Simulation summary

## amorphous In-Ga-Zn oxide (In:Ga:Zn = 3:1:2), O atom (bonded to 2 In, 1 Ga and 1 Zn at 1.85 to 2.37 Å), defect-free, quenched sample 5
DFT (r2SCAN) results
remark: such values missed their lab check; a learned potential made the glass
oxygen-17 quadrupolar coupling C_Q: -3.46 MHz
asymmetry parameter of the nuclear quadrupole interaction: 0.51

## non-crystalline InGaZnO₄ formed by cooling at 270 kelvin per picosecond, O atom (bonded to 1 Ga and 2 Zn; 3.92 Å from the defect) at interstitial H (charge -1; as H on metal; nearest metals Ga at 1.6 Å, Ga at 2.0 Å, In at 2.6 Å, Zn at 3.5 Å and Zn at 3.5 Å)
DFT (r2SCAN) results
remark: such values missed their lab check; a learned potential made the glass; usually not the lowest form at this charge
oxygen-17 quadrupolar coupling C_Q: 4.85 MHz
asymmetry parameter of the nuclear quadrupole interaction: 0.76

## amorphous In-Ga-Zn oxide (In:Ga:Zn = 1:4:1), O atom (bonded to 1 In and 2 Ga; 3.20 Å from the defect) at an O vacancy (charge 0; the missing O was bonded to 3 Ga; nearest metals Ga at 1.5 Å, Ga at 1.7 Å, Ga at 2.3 Å, Ga at 3.1 Å and Zn at 3.1 Å)
DFT (r2SCAN) results
remark: such values missed their lab check; a learned potential made the glass
oxygen-17 quadrupolar coupling C_Q: 5.99 MHz
asymmetry parameter of the nuclear quadrupole interaction: 0.45

## amorphous Ga-Zn oxide (Ga:Zn = 2:1), O atom (bonded to 3 Ga; to 2 Ga and 1 Zn without the defect; 4.00 Å from the defect) at an O vacancy holding one H (charge +1; as H on metal; the missing O was bonded to 2 Ga and 1 Zn; nearest metals Ga at 1.8 Å, Zn at 2.2 Å, Ga at 2.8 Å, Ga at 3.1 Å and Ga at 3.3 Å)
HSE06 on r2SCAN geometries results
remark: such values missed their lab check; a learned potential made the glass
oxygen-17 quadrupolar coupling C_Q: 4.55 MHz

## amorphous In-Ga-Zn-O (In:Ga:Zn = 1:3:6), O atom (bonded to 4 Zn; 3.84 Å from the defect) at interstitial H (charge +1; as a hydroxyl; nearest metals Zn at 2.5 Å, Zn at 2.7 Å, In at 2.7 Å, Zn at 2.7 Å and Ga at 2.8 Å)
LAK on r2SCAN geometries results
remark: such values missed their lab check; a learned potential made the glass; includes a lasting rearrangement of the glass
oxygen-17 quadrupolar coupling C_Q: 1.85 MHz

## amorphous In-Ga-Zn-O (In:Ga:Zn = 5:1:6), O atom (bonded to 2 In and 1 Zn; 3.26 Å from the defect) at interstitial H (charge -1; as H on metal; nearest metals Zn at 1.6 Å, In at 2.0 Å, Zn at 3.0 Å, Ga at 3.1 Å and Zn at 3.2 Å)
LAK on r2SCAN geometries results
remark: such values missed their lab check; a learned potential made the glass; usually not the lowest form at this charge
oxygen-17 quadrupolar coupling C_Q: 3.40 MHz

## amorphous In-Ga-Zn oxide (In:Ga:Zn = 4:2:3), O atom (neighbours Ga at 1.93 Å (which has 5 O), Zn at 1.98 Å (4 O), In at 2.20 Å (6 O), In at 2.26 Å (5 O); 2.48 Å from the defect) at an O vacancy holding one H (charge +1; as H on metal; the missing O was bonded to 3 In and 1 Zn; nearest metals In at 2.1 Å, In at 2.3 Å, Zn at 2.3 Å, In at 2.4 Å and Zn at 3.2 Å)
LAK on r2SCAN geometries results
remark: such values missed their lab check; a learned potential made the glass; the sign means little, as η is near 1
oxygen-17 quadrupolar coupling C_Q: -2.31 MHz
asymmetry parameter of the nuclear quadrupole interaction: 0.91

## amorphous In-Ga-Zn oxide (In:Ga:Zn = 2:1:1), O atom (bonded to 3 In; 2.52 Å from the defect) at interstitial H (charge -1; as H on metal; nearest metals In at 1.9 Å, In at 1.9 Å, In at 2.9 Å, Zn at 3.3 Å and Ga at 3.4 Å)
LAK on r2SCAN geometries results
remark: such values missed their lab check; a learned potential made the glass; usually not the lowest form at this charge
oxygen-17 quadrupolar coupling C_Q: 5.42 MHz

## amorphous In-Zn-O with In:Zn = 1:2, O atom (bonded to 1 In and 3 Zn; 3.02 Å from the defect) at interstitial H (charge -1; as H on metal; nearest metals Zn at 1.6 Å, In at 2.0 Å, Zn at 2.3 Å, Zn at 2.8 Å and In at 3.3 Å)
HSE06 on r2SCAN geometries results
remark: such values missed their lab check; a learned potential made the glass; usually not the lowest form at this charge
oxygen-17 quadrupolar coupling C_Q: -2.51 MHz

## amorphous In2O3, O atom (bonded to 4 In at 2.12 to 2.28 Å), defect-free, quenched sample 4
LAK on r2SCAN geometries results
remark: such values missed their lab check; a learned potential made the glass
oxygen-17 quadrupolar coupling C_Q: -2.91 MHz

## amorphous In-Ga-Zn-O (In:Ga:Zn = 1:3:2), O atom (bonded to 1 In, 1 Ga and 1 Zn; 3.92 Å from the defect) at interstitial H (charge -1; as H on metal; nearest metals Zn at 1.8 Å, In at 1.8 Å, Ga at 2.6 Å, Zn at 2.9 Å and Zn at 3.0 Å)
DFT (r2SCAN) results
remark: such values missed their lab check; a learned potential made the glass; usually not the lowest form at this charge; the sign means little, as η is near 1
oxygen-17 quadrupolar coupling C_Q: 4.21 MHz
asymmetry parameter of the nuclear quadrupole interaction: 1

## amorphous In-Ga-Zn-O (In:Ga:Zn = 5:1:3), O atom (bonded to 2 In and 2 Zn at 1.98 to 2.38 Å), quenched structure 1, no defects
HSE06 on r2SCAN geometries results
remark: such values missed their lab check; a learned potential made the glass
oxygen-17 quadrupolar coupling C_Q: 5.63 MHz

## amorphous In-Ga-Zn oxide (In:Ga:Zn = 1:1:2), O atom (neighbours Ga at 1.83 Å (which has 4 O), Ga at 1.84 Å (4 O), In at 2.32 Å (5 O); 2.65 Å from the defect) at interstitial H (charge -1; as H on metal; nearest metals Zn at 1.7 Å, In at 1.9 Å, Zn at 3.2 Å, Ga at 3.3 Å and Ga at 3.3 Å)
HSE06 on r2SCAN geometries results
remark: such values missed their lab check; a learned potential made the glass; usually not the lowest form at this charge
oxygen-17 quadrupolar coupling C_Q: 5.01 MHz
asymmetry parameter of the nuclear quadrupole interaction: 0.56

## amorphous Ga-Zn-O with Ga:Zn = 5:1, O atom (bonded to 3 Ga at 1.88 to 1.92 Å), quenched structure 2, no defects
HSE06 on r2SCAN geometries results
remark: such values missed their lab check; a learned potential made the glass
oxygen-17 quadrupolar coupling C_Q: 5.29 MHz

## amorphous In-Ga-Zn-O (In:Ga:Zn = 3:1:1), O atom (bonded to 2 In and 2 Zn; 3.57 Å from the defect) at an O vacancy (charge 0; the missing O was bonded to 2 In and 1 Zn; nearest metals In at 1.3 Å, In at 2.2 Å, Zn at 2.8 Å, Ga at 3.2 Å and In at 3.5 Å)
DFT (r2SCAN) results
remark: such values missed their lab check; a learned potential made the glass; includes a lasting rearrangement of the glass
oxygen-17 quadrupolar coupling C_Q: 2.32 MHz
asymmetry parameter of the nuclear quadrupole interaction: 0.76

## amorphous In-Zn oxide (In:Zn = 5:1), O atom (bonded to 3 In; 3.25 Å from the defect) at an O vacancy holding one H (charge -1; as H on metal; the missing O was bonded to 3 In; nearest metals In at 1.9 Å, In at 2.0 Å, In at 2.4 Å, In at 2.7 Å and Zn at 4.0 Å)
LAK on r2SCAN geometries results
remark: such values missed their lab check; a learned potential made the glass; the structure isn't a minimum in HSE06; it may ionize in a larger cell; metals trap two of the electrons, and in HSE06 such forms are almost never as stable as charge +1
oxygen-17 quadrupolar coupling C_Q: 4.63 MHz

## amorphous In-Ga-Zn oxide (In:Ga:Zn = 2:1:3), O atom (neighbours Ga at 1.87 Å (which has 4 O), Zn at 1.91 Å (5 O), Zn at 2.15 Å (3 O), In at 2.37 Å (5 O); 3.12 Å from the defect) at an O vacancy holding one H (charge -1; as H on metal; the missing O was bonded to 2 In, 1 Ga and 1 Zn; nearest metals In at 2.1 Å, Zn at 2.1 Å, Ga at 2.1 Å, In at 2.2 Å and Zn at 3.3 Å)
DFT (r2SCAN) results
remark: such values missed their lab check; a learned potential made the glass; metals trap two of the electrons, and in HSE06 such forms are almost never as stable as charge +1; includes a lasting rearrangement of the glass
oxygen-17 quadrupolar coupling C_Q: 2.63 MHz
asymmetry parameter of the nuclear quadrupole interaction: 0.11

## amorphous In-Ga-O with In:Ga = 1:2, O atom (bonded to 2 In and 1 Ga; 3.87 Å from the defect) at an O vacancy holding one H (charge -1; as H on metal; the missing O was bonded to 2 In and 2 Ga; nearest metals Ga at 1.9 Å, Ga at 2.4 Å, In at 2.5 Å, In at 2.6 Å and In at 2.7 Å)
LAK on r2SCAN geometries results
remark: such values missed their lab check; a learned potential made the glass; metals trap two of the electrons, and in HSE06 such forms are almost never as stable as charge +1
oxygen-17 quadrupolar coupling C_Q: 5.33 MHz

## amorphous In-Ga-Zn-O (In:Ga:Zn = 1:1:4), O atom (bonded to 1 In, 1 Ga and 2 Zn; to 1 Ga and 2 Zn without the defect; 3.29 Å from the defect) at an O vacancy (charge 0; the missing O was bonded to 1 In, 1 Ga and 1 Zn; nearest metals Ga at 1.4 Å, Zn at 1.5 Å, In at 2.8 Å, Ga at 3.3 Å and Zn at 3.5 Å)
DFT (r2SCAN) results
remark: such values missed their lab check; a learned potential made the glass
oxygen-17 quadrupolar coupling C_Q: -3.13 MHz
asymmetry parameter of the nuclear quadrupole interaction: 0.53

## amorphous In-Ga-Zn-O (In:Ga:Zn = 2:1:2), O atom (bonded to 2 In and 1 Ga at 1.90 to 2.11 Å), quenched structure 2, no defects
LAK on r2SCAN geometries results
remark: such values missed their lab check; a learned potential made the glass
oxygen-17 quadrupolar coupling C_Q: 4.78 MHz

## amorphous In-Ga-Zn oxide (In:Ga:Zn = 2:2:1), O atom (bonded to 2 In, 1 Ga and 1 Zn at 1.91 to 2.17 Å), defect-free, quenched sample 7
r2SCAN with semicore states results
remark: such values missed their lab check; a learned potential made the glass
oxygen-17 quadrupolar coupling C_Q: 1.22 MHz

## amorphous In-Ga-O with In:Ga = 1:1, O atom (of a hydroxyl; neighbours Ga at 1.91 Å (which has 5 O), Ga at 2.03 Å (5 O), In at 2.63 Å (7 O); H at 0.985 Å; 0.99 Å from the defect) at interstitial H (charge -1; as a hydroxyl; nearest metals Ga at 2.5 Å, Ga at 2.5 Å, Ga at 2.5 Å, In at 2.5 Å and Ga at 3.1 Å)
HSE06 on r2SCAN geometries results
remark: such values missed their lab check; a learned potential made the glass; metals trap two of the electrons, and in HSE06 such forms are almost never as stable as charge +1; includes a lasting rearrangement of the glass
oxygen-17 quadrupolar coupling C_Q: -4.98 MHz
asymmetry parameter of the nuclear quadrupole interaction: 0.76

## amorphous In-Ga-Zn oxide (In:Ga:Zn = 1:2:1), O atom (bonded to 2 Ga and 1 Zn; 2.55 Å from the defect) at interstitial H (charge -1; as a hydroxyl; nearest metals Zn at 2.5 Å, Zn at 2.5 Å, Zn at 2.5 Å, Ga at 3.2 Å and Ga at 3.2 Å)
HSE06 on r2SCAN geometries results
remark: such values missed their lab check; a learned potential made the glass; metals trap two of the electrons, and in HSE06 such forms are almost never as stable as charge +1; includes a lasting rearrangement of the glass
oxygen-17 quadrupolar coupling C_Q: 5.14 MHz

## amorphous In-Zn oxide (In:Zn = 1:3), O atom (bonded to 2 In and 2 Zn; 3.74 Å from the defect) at interstitial H (charge +1; as a hydroxyl; nearest metals Zn at 2.1 Å, Zn at 2.4 Å, In at 2.6 Å, In at 2.7 Å and Zn at 2.7 Å)
HSE06 on r2SCAN geometries results
remark: such values missed their lab check; a learned potential made the glass; includes a lasting rearrangement of the glass
oxygen-17 quadrupolar coupling C_Q: 3.64 MHz